First-principles data

According to ωB97X, In2BP3 (space group Imm2) (remark: doubtful: the run may have ended in a false, metastable or unconverged electronic or spin state) has a calculated band-gap energy of 5.5 eV.

At the MGGAC level, ordered Si0.5Sn0.5 (space group Imm2) (under 2 GPa) shows a calculated band-gap energy of 0.6 eV.

At the DFT (LDA) level, ordered Ga0.8Al0.2P0.4Sb0.6 (space group Cm) shows a calculated band-gap energy of 0.4 eV.

According to DFT-PBEsol, InAl2Ga4P4Sb3 (space group Cm) has a calculated band-gap energy of 0.1 eV.

According to hybrid DFT (HSE06), Ta3Mo3Sb2 (space group R32) (keeping the V3Mo3Sb2 lattice) has a calculated band-gap energy of 0.0 eV.

At the revTPSS level, BaCaAu2Bi2 (space group P-3m1) shows a calculated band-gap energy of 0.0 eV.

According to HSE03, Zr3Se2Te4 (space group P-3m1) has a calculated band-gap energy of 0.0 eV.

In the lab, unstrained Bi (R-3m) shows a smallest direct gap of 0.01 eV (0 K, L-point gap of a semimetal, indirect band overlap). According to HSE12s, rhombohedral elemental bismuth (space group R-3m) (+3% [1-100] uniaxial strain, lateral dimensions fixed) has a calculated band-gap energy of 0.0 eV.